Computed values

L12 MnPt3 (space group Pm-3m), (111) surface, 4.5 Å film; PBEsol; surface energy: 2.00 J/m2
CoCuAl(110) surface (space group F-43m), 3.9 Å film; LDA (remark: doubtful: it includes the strain energy of another functional's geometry); surface energy: 1.58 J/m2
zincblende zinc selenide(110) surface (space group F-43m), 8.0 Å film; TPSS (remark: doubtful: it includes the strain energy of another functional's geometry); surface energy: 0.29 J/m2; vs experiment: surface energy = 0.6 J/m² ((110) face, fracture energy, fracture experiments)
NaCl-type magnesium selenide(001) surface, 10.9 Å film; MACE-MPA-0+D3(BJ) (machine-learned potential); surface energy: 0.57 J/m2
Bi2OSe2(100) surface (space group P4/nmm), 8.1 Å film; PBE (remark: doubtful: it includes the strain energy of another functional's geometry); surface energy: 0.25 J/m2
Na2AgIn3S6(010) surface (space group C2/m), 17.0 Å film; r²SCAN; surface energy: 0.57 J/m2
VRuSi (space group F-43m), (110) surface, 10.0 Å film; PBE (remark: doubtful: it includes the strain energy of another functional's geometry); surface energy: 1.95 J/m2
1T-NiTe2 (space group P-3m1), (10-11) surface, 11.1 Å film; PET-OMat-S (machine-learned potential); surface energy: 0.34 J/m2
matlockite-type SrFBr(100) surface, 10.5 Å film; PBE (remark: doubtful: it includes the strain energy of another functional's geometry); surface energy: 0.44 J/m2
PbTi3(0001) surface (space group P6_3/mmc), 7.0 Å film; PBE (remark: doubtful: it includes the strain energy of another functional's geometry); surface energy: 1.39 J/m2
BAlAsBi(11-20) surface (space group R3m), 3.9 Å film; PET-MAD-S 1.6 (machine-learned potential); surface energy: 0.63 J/m2
zirconium silicate(100) surface (space group I4_1/amd), 9.9 Å film; rigid-ion Morse (force field); surface energy: 1.86 J/m2
MoSiC2(11-20) surface (space group P3m1), 4.6 Å film; MACE-MPA-0 (machine-learned potential); surface energy: 2.12 J/m2
Cd2MgSeTe2(11-20) surface (space group P3m1), 9.1 Å film; PET-OMat-S (machine-learned potential); surface energy: 0.23 J/m2
TaNbN2 (space group P-6m2), (11-20) surface, 5.9 Å film; PBE (remark: doubtful: it includes the strain energy of another functional's geometry); surface energy: 3.12 J/m2
IrCoSi2 (space group P21), (001) surface, 13.9 Å film; r2SCAN+rVV10 (remark: doubtful: it includes the strain energy of another functional's geometry); surface energy: 1.95 J/m2
GaSnTe2(110) surface (space group P4/mmm), 9.1 Å film; rev-vdW-DF2 (remark: doubtful: it includes the strain energy of another functional's geometry); surface energy: 0.31 J/m2
PtAgCu2(110) surface (space group Pmm2), 4.4 Å film; PET-MAD-S 1.6 (machine-learned potential); surface energy: 1.37 J/m2
RuCo (space group P2/m), (001) surface, 6.4 Å film; MACE-MPA-0 (machine-learned potential); surface energy: 2.15 J/m2
Nb2CP MAX phase(11-20) surface, 8.2 Å film; PET-OMat-S (machine-learned potential); surface energy: 2.17 J/m2
Hf4N3(100) surface (space group I4/mmm), 9.0 Å film; r²SCAN; surface energy: 1.71 J/m2
Zr2Ta3 (space group R-3m), (0001) surface, 4.9 Å film; PBE (remark: doubtful: it includes the strain energy of another functional's geometry); surface energy: 1.85 J/m2
rutile-type zirconia(100) surface (space group P4_2/mnm), 12.3 Å film; PW91 (remark: doubtful: it includes the strain energy of another functional's geometry); surface energy: 1.07 J/m2; vs experiment: ZrO2 (monoclinic, P21/c): mean surface energy = 3.4 J/m² (surface enthalpy, anhydrous surface, averaged over facets, calorimetry on nanoparticles)
Si5C3Ge2(100) surface (space group C2), 15.3 Å film; LAK (remark: doubtful: it includes the strain energy of another functional's geometry); surface energy: 1.68 J/m2